Calculated properties

Sn<sub>2</sub>Ge<sub>3</sub>Si<sub>7</sub> (Pm, no. 6), carbon on the germanium site (site 2 of 3), 1 of 6 replaced | BEEF-vdW (remark: doubtful: it includes the strain energy of another functional's geometry) | substitution energy: 1.9 eV
USeO5 (P21/m), P substituting for O (site 1 of 3), 1 in 20 | mBEEF (remark: doubtful: it includes the strain energy of another functional's geometry) | substitution energy: 5.0 eV
ThFr2I6(10-10) surface (P-3m1, No. 164), thickness t = 21.8 Å | HISS | ionization energy: 6.6 eV
(110) Sc<sub>2</sub>RuNi surface (P4/mmm, no. 123), 9.0 Å thin film | DFT-r2SCAN | work function: 4.0 eV
Ta4Ga2N (Pbam), (010) surface, 14.7 Å film | DFT-r2SCAN | calculated band gap: 0.0 eV
Ru<sub>6</sub>RhAl<sub>7</sub> (P4/mmm, no. 123) | r2SCAN+SOC | density of states within about 0.4 eV of the Fermi level: 0.658 states/eV per atom
(100) CoPd<sub>2</sub> surface (C2/m, no. 12), 14.5 Å thin film | DFT-HSE06 | density of states within about 0.2 eV of the Fermi level: 0.294 states/eV per atom | spin polarisation near the Fermi level: -30.05 % | largest spin moment on one atom: 2.501 μB
CoNi<sub>4</sub> (I4/m, no. 87) | PBEsol+DMFT | largest lasting moment of a d shell in the paramagnet: 1.307 μB | largest instantaneous moment of a d shell: 1.763 μB | mass enhancement of the quasiparticles: 2.717
(010) MgCd<sub>2</sub>STe<sub>2</sub> surface (Cm, no. 8), 11.0 Å thin film | PBEsol+D3(BJ) | ionization energy: 5.5 eV
Ni2InSn2, (100) film, about 9 Å thick ({100} on the underlying tetragonal axes), with Sb for the outermost Sn | DFT-PBEsol | mean distance to the nearest neighbour: 2.583 Å | height between the outermost atoms: 7.014 Å | distance from a replaced site to the nearest atom of the rest of the film: 2.596 Å
(11-20) Ir<sub>2</sub>Rh<sub>7</sub> surface (P-31m, no. 162), 4.6 Å thin film | DFT-r2SCAN | work function: 5.1 eV
NbSn<sub>2</sub> (I4/mcm, no. 140) | DFT-r2SCAN | formation energy: -0.1 eV per atom
Zr5S2 (C2/c), (001) surface, 12.7 Å film | BEEF-vdW | work function: 3.7 eV
TiW2Mn (F-43m), Fe substituting for Mn, 1 in 8 | optB88-vdW (remark: doubtful: it includes the strain energy of another functional's geometry) | substitution energy: 0.1 eV
ScAgZn2 (F-43m) | DFT-PBEsol | density of states within about 0.4 eV of the Fermi level: 0.412 states/eV per atom
(100) SnGeSSe surface (Pmmn, no. 59), 6.0 Å thin film | PET-OMat-S (machine-learned potential) | surface energy: 0.5 J/m²
CaSeO<sub>4</sub> (Cmce, no. 64), vanadium on the selenium site, 1 of 4 replaced | PBEsol+SOC | net spin moment of the cell: 1 μB | largest spin moment on one atom: 0.514 μB | largest orbital moment on one atom, in size: 0.002 μB
SrCl<sub>4</sub> (P-1, no. 2) | MACE-MPA-0 (machine-learned potential) | bulk modulus: 15 GPa
ordered Hg<sub>0.2</sub>Zn<sub>0.8</sub>Te (Imm2, no. 44) | PET-OMAD-S+D3(BJ) (machine-learned potential) | formation energy: -0.3 eV per atom
HfZrTiPdNi<sub>3</sub>As<sub>4</sub> (P1, no. 1), phosphorus on the arsenic site (5-fold site), 1 of 12 replaced | optB88-vdW | calculated gap between filled and empty levels: 0.000 eV
Pt<sub>2</sub>Pd<sub>6</sub>AsP (Cm, no. 8) | vdW-DF (remark: doubtful: it includes the strain energy of another functional's geometry) | formation energy: -0.2 eV per atom
Y<sub>2</sub>CI<sub>2</sub> (P-3m1, no. 164) | r2SCAN+D3(BJ) | volume: 27 Å³ per atom
SrZnCl<sub>4</sub> (C2/c, no. 15), indium on the zinc site, 1 of 4 replaced | DFT-HSE06 | calculated widest gap near the Fermi level: 2.924 eV | calculated gap between filled and empty levels: 1.176 eV | net spin moment of the cell: 1 μB | largest spin moment on one atom: 0.427 μB
RbHgBr3 (C2/m), (001) surface, 20.4 Å film | DFT-HSE06 | mean distance to the nearest neighbour: 2.788 Å | distance between the film's outermost nuclei: 18.26 Å | shortest distance between two atoms: 2.551 Å
NiCuAl2 (R3m), (11-20) surface, 8.2 Å film | DFT-r2SCAN | surface energy: 1.4 J/m²
(100) Cr<sub>8</sub>N surface (P4<sub>2</sub>/mnm, no. 136), 8.2 Å thin film | SevenNet-l3i5 (machine-learned potential) | surface energy: 3.2 J/m²
Cs<sub>2</sub>SrCdCl<sub>6</sub> (Fm-3m, no. 225), neutral vacant strontium site, supercell size: 40 atoms | r2SCAN+D4 | net spin moment of the cell: 1.998 μB | largest spin moment on one atom: 0.166 μB
NaCd2InS4 (I-42m), (100) surface, 12.1 Å film | DFT-PBEsol | electron affinity: 4.4 eV
SrLaAgTe<sub>3</sub> (P2<sub>1</sub>/m, no. 11) | DFT-PBEsol | formation energy: -1.2 eV per atom
KLi6BiO6 (R-3m) | HLE17 | calculated gap between filled and empty levels: 2.194 eV
(100) GaMoO<sub>4</sub>F surface (P4/nmm, no. 129), 13.6 Å thin film | DFT-PBEsol | surface energy: 0.4 J/m²
C15 NbCr<sub>2</sub> (Fd-3m, no. 227), lead on the niobium site, 1 of 8 replaced | GAM | density of states within about 0.4 eV of the Fermi level: 1.026 states/eV per atom